According to r2SCAN on HSE06 geometries, Sc on Si's site in α-quartz SiO2 (P3221) (charge +1, spin 1, about C1 symmetry, nucleus: O with 2 Si at 1.61 Å, 2.57 Å from the atom with the most spin) (remark: a lower, rearranged state exists; in a test radical the isotropic part was over 25% off the all-electron value) has a Fermi contact hyperfine coupling a_iso of ¹⁷O of -10.8 MHz and a ¹⁷O dipolar hyperfine coupling T (A∥ = a_iso + 2T) of -3.20 MHz.